First-principles data

According to r2SCAN+U shifted to the HSE06 gap, triclinic Ti<sub>8</sub>MgO<sub>16</sub> [P1, triclinic] has a calculated offset of the absorption onset above the band gap of 0.30 eV, a direct-transition absorption onset at α = 10 × 10⁴ cm⁻¹ of 1.60 eV, an absorption coefficient at 589 nm from direct transitions of 18 per μm and a theoretical maximum power conversion efficiency of a 0.5 μm thick solar cell from direct absorption of 21.8 %.